DFT results

Sc-Zn-Hg-Al compound Sc6Zn2HgAl3 (Cmmm, no. 65) by LDA (remark: doubtful: it includes the strain energy of another functional's geometry) -> energy relative to the composition-weighted average of Sc2ZnAl and Sc2HgAl in their P4/mmm forms 5.282 meV atom⁻¹